LaGa2Al2 in I4/mmm by r2SCAN → ρ_ph(300 K) along the best-conducting direction (r2SCAN, SOC-corrected where applicable) 15.72 μΩ cm
Sc2ZrN3 in P-3m1, spin-orbit: if heavy by r2SCAN → ρ_ph(300 K) along the best-conducting direction (r2SCAN, SOC-corrected where applicable) 14.93 μΩ cm, maximum-to-minimum directional resistivity ratio from r2SCAN with any spin-orbit coupling correction 2.06, phonon contribution to the resistivity at 77 K from Ziman's formula with the r2SCAN functional and any spin-orbit coupling (SOC) correction 0.88 μΩ cm, phonon-limited (1/ρ)(dρ/dT) at T = 300 K 0.482 % per K, r2SCAN Drude scattering time τ of electrons at 300 K, including any SOC correction 11.3 fs, Drude plasma energy at the r2SCAN level, with any correction for the spin-orbit interaction 4.91 eV
LaNiGe2 in Cmcm by r2SCAN → ρ_ph(300 K) along the best-conducting direction (r2SCAN, SOC-corrected where applicable) 20.56 μΩ cm
ScZnIn in P63mc by r2SCAN → ρ_ph(300 K) along the best-conducting direction (r2SCAN, SOC-corrected where applicable) 13.44 μΩ cm
NbRhSi in Pnma by r2SCAN → ρ_ph(300 K) along the best-conducting direction (r2SCAN, SOC-corrected where applicable) 42.51 μΩ cm
Y4Ni3Rh in Pmm2 by r2SCAN → ρ_ph(300 K) along the best-conducting direction (r2SCAN, SOC-corrected where applicable) 25.07 μΩ cm
Pd2Cu5Ga in Pbam by r2SCAN → ρ_ph(300 K) along the best-conducting direction (r2SCAN, SOC-corrected where applicable) 5.94 μΩ cm
V2RuN in P63/mmc by r2SCAN → ρ_ph(300 K) along the best-conducting direction (r2SCAN, SOC-corrected where applicable) 27.05 μΩ cm
Tm2CdIn5 in Pbam by r2SCAN → ρ_ph(300 K) along the best-conducting direction (r2SCAN, SOC-corrected where applicable) 13.84 μΩ cm
ScMg2Cu in I4/mmm by r2SCAN → ρ_ph(300 K) along the best-conducting direction (r2SCAN, SOC-corrected where applicable) 19.50 μΩ cm
Ti3InC2 in P63/mmc by r2SCAN → ρ_ph(300 K) along the best-conducting direction (r2SCAN, SOC-corrected where applicable) 10.68 μΩ cm
Sc3AsS2 in Immm by r2SCAN → ρ_ph(300 K) along the best-conducting direction (r2SCAN, SOC-corrected where applicable) 21.55 μΩ cm